First-principles data

orthorhombic Ba₃Al₂As₄ (Pnma, #62) by r2SCAN -> total magnetic moment per atom 0.0 μ_B/atom
SrIn2P2 (P63/mmc) by HSE06 -> computed energy band gap 0.9 eV
monoclinic K₂BaSnS₄ (Cm, #8) by a learned potential, harmonic, on a structure that the potential relaxed and DFT didn't -> frequency of the softest zone-centre optic mode with a machine-learning interatomic potential (negative when imaginary) 69 cm^-1, ML-potential frequency of the top Gamma-point phonon excluding the LO shift 346 cm^-1, phonon ω_min over cell-doubling q (ML potential, < 0 if imaginary) 35 cm^-1, MLIP minimum phonon frequency ω_min (negative if imaginary, otherwise 0) 0 cm^-1, highest phonon wavenumber calculated with a machine-learning force field 371 cm^-1, average phonon frequency from a machine-learning interatomic potential 167 cm^-1
LiSnN (R-3m) by r2SCAN+rVV10 -> V/N 15 A^3/atom
La2MgTiO6 (P21/c) by HSE06 -> computed lowest direct bandgap 4.94 eV
tetragonal LaYSc (I4mm, #107) by r2SCAN -> maximum on-site magnetic moment 0.65 Bohr magnetons, J_s 0.09 T, magnitude of the spin polarization at the Fermi level 12 %, ferromagnetic stabilization energy relative to the lowest competing magnetic order 47.7 meV per magnetic atom
trigonal W₄P₄Se₅S₆ (P3, #143) by r2SCAN+rVV10 with independent particles and HSE06's gap, at long wavelengths -> independent-particle birefringence Δn in the long-wavelength limit 0.324, index of refraction n(λ → ∞) at the independent-particle level 2.87
monoclinic Cs₃AgAuI₅ (Cc, #9) by r2SCAN+rVV10 -> mass per unit volume 5.29 g/cm³, cohesive energy per atom 2.77 eV/atom